Calculated properties

Compound & Symmetry & Functional & Remark & Result \\
\hline
Mn2CoGe & P4/mmm & rVV10 & - & orbital moment m_orb of the most strongly magnetic element 0.017 μB \\
HfRu2Cu & P4/mmm, #123 & AM05 & - & computed energy band gap 0.00 eV \\
Ba2ZrPdO6 & Fm-3m, #225 & OFR2 & - & E_f -2.54 eV atom⁻¹ \\
LuClAt2 & R3m & r2SCAN+D3(BJ) & doubtful & electron band mass 0.54 mₑ \\